Calculated properties

formula	symmetry	theory	result
Zn7S4TeSe2	Cm, #8	HSE06	mass per unit volume 4.696 g/cm^3; mean NN distance 2.391 Å; a-axis lattice constant 28.32 Å; b-axis length 3.967 Å; lattice constant c 5.595 Å; cell angle beta (conventional cell) 101.4 deg
magnesium zinc cadmium telluride MgZn3CdTe5	P1, #1	PBEsol	mass per unit volume 5.352 g/cm^3; mean NN distance 2.663 Å; a-axis lattice constant 6.233 Å; b-axis length 7.593 Å; lattice constant c 7.643 Å; mean separation ⟨d⟩ between zinc and its 4 closest neighbors 2.635 Å
beryllium cadmium mercury selenide Be2CdHgSe4	I-4, #82	r2SCAN	mass per unit volume 6.032 g/cm^3; mean NN distance 2.352 Å; a-axis lattice constant 5.737 Å; lattice constant c 10.82 Å; average Se-site bond length (2 nearest neighbors) 2.250 Å
Ti2PtS2Se4	P3m1, #156	rVV10	mass per unit volume 5.742 g/cm^3; mean NN distance 2.523 Å; a-axis lattice constant 3.608 Å; lattice constant c 17.21 Å; average Ti-site bond length (6 nearest neighbors) 2.564 Å
magnesium zinc cadmium arsenide Mg4ZnCdAs4	Cm, #8	PBEsol	mass per unit volume 4.674 g/cm^3; mean NN distance 2.614 Å; a-axis lattice constant 15.36 Å; b-axis length 4.007 Å; lattice constant c 6.636 Å; cell angle beta (conventional cell) 90.65 deg
cesium silver cadmium oxide CsAgCdO2	C2/m, #12	r2SCAN	mass per unit volume 5.974 g/cm^3; mean NN distance 2.329 Å; a-axis lattice constant 15.13 Å; b-axis length 3.705 Å; lattice constant c 8.021 Å; cell angle beta (conventional cell) 107.7 deg
yttrium lutetium silver oxide YLuAgO2	I4mm, #107	r2SCAN	mass per unit volume 7.649 g/cm^3; mean NN distance 2.416 Å; mean separation ⟨d⟩ between yttrium and its 4 closest neighbors 2.227 Å; mean separation ⟨d⟩ between lutetium and its 4 closest neighbors 2.188 Å
magnesium mercury telluride MgHg3Te4	P-43m, #215	r2SCAN	mass per unit volume 6.730 g/cm^3; mean NN distance 2.819 Å; a-axis lattice constant 6.545 Å; mean separation ⟨d⟩ between mercury and its 4 closest neighbors 2.845 Å; mean separation ⟨d⟩ between magnesium and its 4 closest neighbors 2.803 Å